{"compound": "a regular O atom (as a self-trapping site) near the interface of amorphous HfO2 on amorphous SiO2", "system": "1.1 Å into the amorphous HfO2 from interface 1, at a site bonded to 2 Hf", "method": "HSE06 hybrid DFT", "remark": "one site in one model; the glass itself may hold the carrier; this method missed its lab check; includes rebonding", "offset ΔQ of the potential energy minima in the configuration coordinate diagram, +2/0 [amu^½ Å]": 10.7}
{"compound": "gallium mononitride", "system": "Cd_Ga-Mn_Ga, charge -1, spin 2, about Cs symmetry, nucleus: Ga with 4 N at 1.90 to 1.96 Å, 3.2 Å from the atom with the most spin, mean of 2 alike", "method": "DD-PBE0 on HSE06 geometries", "nuclear quadrupole coupling constant (NQCC) of gallium-69 [MHz]": -9.62, "Voronoi spin population of the atom [electrons]": 0.013}
{"compound": "bare monoclinic HfO2(-111)", "system": "one impact of a neutral 50 eV Ar atom, incident at 75° from the normal, on a line that passes 0.52 Å from O at the top and 1.84 Å from Hf 0.9 Å below the top, slab at 0 K", "method": "r2SCAN molecular dynamics", "remark": "one trajectory, not a mean", "maximum depth d_max of Ar below the topmost host atom (negative above it) [Å]": -0.90, "smallest projectile–Hf internuclear distance during the collision [Å]": 2.51, "smallest projectile–O internuclear distance during the collision [Å]": 1.45, "maximum O recoil energy in the slab [eV]": 15.99, "maximum Hf recoil energy in the slab [eV]": 2.12}
{"compound": "amorphous AlOF", "system": "ligand transfer F* + BBr3 → Br* + BFBr2, which hands Br to a top Al atom (originally bonded to 4 F and 2 O), 1.39 nm² supercell", "method": "RPBE//r2SCAN+rVV10", "remark": "r2SCAN+rVV10 missed its lab check on barriers; a lower path may exist; one site of one small amorphous model; the saddle may be that of another motion; the starting site has a lower form", "activation barrier from the start of the path [eV]": 1.22, "saddle-point energy relative to the separated reactants [eV]": 1.49, "activation energy of the reverse reaction, measured from the adsorbed products [eV]": 0.25}
{"compound": "amorphous Al2O3 on amorphous In3GaZn2O8", "system": "O atom (bonded to 1 N at 1.39 Å and 2 Ga at 1.92 to 2.02 Å; bonded to the added N; 1.9 Å into the amorphous In3GaZn2O8 from the interface) at an O vacancy with added NH (charge +6; 0.6 Å into the amorphous In3GaZn2O8 from the interface) in a stack", "method": "HSE06 hybrid DFT", "remark": "one small model of the interface; includes a wider rearrangement of the stack; an unsure alignment; atoms move off their sites; the passivant doesn't stay bonded at the defect", "ground-state intrinsic atomic orbital (IAO) charge on the oxygen atom [e]": -0.44}
{"compound": "bare Ag(111)", "system": "ordered monolayer of the alkyne C8H6 (R-C≡CH → RCC* + ½ H2, R = phenyl), 3.47 molecules per nm², 1 per cell", "method": "optB88-vdW on rev-vdW-DF2 geometries", "remark": "this kind of calculation missed its lab check; such changes were mostly too negative; noisy by about 0.05 eV", "ΔWF upon coating [eV]": -1.16}
{"compound": "polar orthorhombic HfO2 (No. 29) with 3.12% of the anions replaced by N and 1.56% of the O sites vacant to balance charge", "system": "Hf32O61N2 supercell of a (111) film at 0% biaxial strain, uniform switching path through Pbcm with oxygen crossing the cation planes", "method": "r2SCAN+rVV10", "average displacement of the anions with respect to the cations [Å]": 0.700, "path-averaged Z* per anion [e]": -2.04}
{"compound": "reaction SiH3CH3* → SiH2CH3* + H* on Si-terminated CoSi2(111) precovered with 2.7 Me-amd per nm²", "system": "1.49 nm² cell, Me-amd: N,N'-dimethylacetamidinate", "method": "r2SCAN+rVV10//rev-vdW-DF2", "remark": "not checked against measurements; the layer rearranges into a lower form than its reference; an adsorbed state may be short-lived; the layer has a lower arrangement that the search missed", "ΔE_rxn (species adsorbed separately) [eV]": -0.92}
{"compound": "breaking of the Si-O bond in a cluster model of SiO2, Si(OSiH3)(OH)2-OSiH3, on reaction with H3PO4 in the aqueous phase", "system": "1 additional explicit water molecule(s), etchant 1 mol/L, associative pathway", "method": "r2SCAN-D4/SMD//B3LYP-D4", "remark": "this method missed its lab check; the change with temperature is unreliable", "log10(k_Eyring/s⁻¹) per bond at 80 °C with 1 mol/L etchant": 0.5, "log10(k_Eyring/s⁻¹) per bond at 160 °C with 1 mol/L etchant": 0.7}
{"compound": "an intermediate of the gas-phase ligand exchange Sn(C2H5)Cl + Zn(C2H5)2 → Sn(C2H5)2 + Zn(C2H5)Cl", "system": "singlet, with both the old and the new bonds, off the path", "method": "ωB97X-D3(BJ)", "molar entropy at 298 K and 1 bar referenced to the isolated reactants [J/(mol K)]": -194.1, "tin–zinc interatomic distance for the additional bond joining the reactants [Å]": 2.75, "MBO of the extra Sn–Zn bond between the two reactants": 0.12, "carbon–zinc interatomic distance for the additional bond joining the reactants [Å]": 2.46, "MBO of the extra C–Zn bond between the two reactants": 0.23, "overall charge on the first reactant's atoms by Hirshfeld (stockholder) partitioning [e]": -0.09}
{"compound": "gas-phase abstraction Al(CH3CH(CH3)O)(CH3)2 + H -> Al(CH3C(CH3)O)(CH3)2 + H2", "method": "r2SCAN-D4//ωB97X-D3(BJ)", "remark": "the same calculation in ωB97M-V missed its lab check on activation energies", "enthalpic barrier at 298 K from infinitely separated reactants along the doublet reaction path [kJ mol⁻¹]": -14.1}
{"compound": "3R-indium(II) selenide", "system": "Au_i defect, using elemental reference phases for the atomic chemical potentials", "method": "HSE06 hybrid DFT", "remark": "a lower state may be missing; not checked against measurements", "defect formation energy at mid-gap [eV]": 1.19, "most stable charge state with the Fermi level at midgap [e]": 1, "formation energy in the +1 charge state with the Fermi level at the valence band maximum [eV]": 0.61}
{"compound": "amorphous oxide with a metal composition of In:Ga:Zn = 2:1:3", "system": "In atom (neighbours O at 2.10, 2.10, 2.11, 2.14 and 2.28 Å; nearest metal In at 3.11 Å; 2.84 Å from the defect) at an O vacancy (charge +2; the missing O was bonded to 2 In and 1 Zn; nearest metals Zn at 2.3 Å, In at 2.3 Å, In at 2.8 Å, In at 3.1 Å and In at 3.2 Å)", "method": "r2SCAN meta-GGA", "remark": "such values missed their lab check, which had only other elements; a learned potential made the glass", "¹¹⁵In quadrupole coupling C_Q (eQV_zz/h) [MHz]": 328, "η_Q": 0.31}
{"compound": "alpha-quartz SiO2", "space_group": "P3221", "system": "S on O's site next to Zr on Si's site, net spin 0 μB at charge +2 and 1 μB at charge +1, in a metastable form at charge +1", "method": "DD-r2SCAN", "remark": "it has rearranged away from the named sites; a lower electronic state was found; such values missed their lab check", "ΔE_rel at q = +2, initial geometry q = +1 [eV]": 3.30, "ΔE_rel at q = +1, initial geometry q = +2 [eV]": 4.02}
{"compound": "titanium diboride", "space_group": "P6/mmm, No. 191", "system": "AlB2-type phase, stretched in the [2-1-10] direction under uniaxial stress conditions", "method": "RPBE", "remark": "past the first instability in r2SCAN", "tensile stress (true) at 20% extension [GPa]": 66.8, "tensile stress (true) at 22.5% extension [GPa]": 68.7, "tensile stress (true) at 25% extension [GPa]": 69.6, "tensile stress (true) at 27.5% extension [GPa]": 69.5, "tensile stress (true) at 30% extension [GPa]": 68.6, "tensile stress (true) at 32.5% extension [GPa]": 67.0}
{"compound": "H-transfer step from adsorbed CH2CH2CO to the Ir(100) surface, CH2CH2CO* → CHCH2CO* + H*", "method": "RPBE//rev-vdW-DF2", "energy barrier for the surface reaction from the adsorbed initial state [eV]": 0.34}
{"compound": "the gas-phase protolysis Hf(N(CH3)2)3Cp + HCOOH → Hf(N(CH3)2)3(HCOO) + CpH", "method": "r2SCAN-D4//ωB97X-D3(BJ)", "remark": "the same calculation in ωB97M-V missed its lab check on transition metals' reaction enthalpies", "enthalpy of reaction at 298 K [kJ mol⁻¹]": -31.7}
{"compound": "monolayer of MoS2", "system": "one impact of a neutral 25 eV Ne atom, incident along the normal, aimed at a point 0.1 Å from the highest Mo atom, on a line that passes 1.77 Å from S at the top and 1.80 Å from S at the top, slab at 0 K", "method": "r2SCAN molecular dynamics", "remark": "one trajectory, not a mean", "maximum depth d_max of Ne below the topmost host atom (negative above it) [Å]": 0.17, "smallest projectile–Mo internuclear distance during the collision [Å]": 1.46, "smallest projectile–S internuclear distance during the collision [Å]": 1.86, "maximum S recoil energy in the slab [eV]": 4.13, "maximum Mo recoil energy in the slab [eV]": 5.86}
{"compound": "an O vacancy near the interface of amorphous ZrO2 on amorphous SiO2", "system": "2.7 Å into the amorphous SiO2 from interface 2, at a site bonded to 2 Si, Fermi level at the VBM of amorphous ZrO2, against O2 molecules", "method": "r2SCAN meta-GGA", "remark": "one site in one model; not converged with the cell's size; not checked against measurements", "E_form(q = +2) [eV]": 1.55, "E_form(q = +1) [eV]": 4.21}
{"compound": "hydroxylated β-Ga2O3(010), with 5.8 terminal OH and 5.8 bridging OH per nm²", "system": "O atom (in C5H7O2; bonded to C, and to Ga of the surface; accepting an H bond from O) of reacted acetylacetone (enol) (split into C5H7O2 (on Ga) and H (on O)), coverage 0.73 per nm²", "method": "PBEsol ΔSCF on r2SCAN+rVV10 geometries", "remark": "its lab check passed, but had no case like this; other products may be lower", "O 1s binding energy (referenced to the vacuum level of the adsorbate-free surface, calibrated to one measured line) [eV]": 536.62, "O 1s binding energy shift relative to the substrate peak [eV]": 0.85}
{"compound": "one Mn adatom on the Ti(0001) surface biaxially compressed by 3%", "method": "r2SCAN+rVV10", "remark": "this method missed its lab check on metal adatoms; the adatom is metastable, as it's lower once it enters or rearranges the surface; probably depends on the cell's size; functionals disagree on its spin; the clean slab's structure differs between functionals", "atomic adsorption energy with respect to the isolated atom (negative means binding) [eV]": -3.340}
{"compound": "reaction Ru(Me-amd)2(CO)2* → Ru(CH3NC(CH3)NCH2)(Me-amd)(CO)2* + H* on Ru(0001) precovered with 10.1 H per nm²", "system": "1.59 nm² cell, Me-amd: N,N'-dimethylacetamidinate", "method": "RPBE//rev-vdW-DF2", "remark": "a stray imaginary mode, so a lower structure may lie near; the search may have missed a lower arrangement of the layer; the reactant is unbound in this method, so this means little", "energy barrier for the surface reaction from the adsorbed initial state [eV]": 0.69}
{"compound": "rutile TiO2 with 1 In for Ti and 1 interstitial H in 16 formula units", "system": "lowest arrangement found, stress-free, space group P1, the ideal rutile cell's axes a ≤ b", "method": "DFT-LDA", "remark": "not checked against measurements; the rutile cell can't hold a distortion that may lower it; the cell is polar, so this may be a frozen ferroelectric's response; undoped rutile TiO2 comes out much too soft; includes local shifts around the defects", "formal-charge ionic polarization [μC/cm2]": 4.3}
{"compound": "amorphous InGaZnO4 with 6.9 OH per nm²", "system": "band of the Ga-O stretch of OH bonded to Ga and W (mixed with the antisymmetric W-F stretch of F bonded to W; Ga-F stretch of F bonded to Ga and W; one mode per cell) at the reacting site after the step O-H* + WF6 → O-WF5* + HF, 1.2 nm² cell", "method": "rev-vdW-DF2", "remark": "one small patch, and a learned potential made the glass; the product may have lower forms", "mean internuclear distance r of the bonds taking part in the stretch [Å]": 1.981}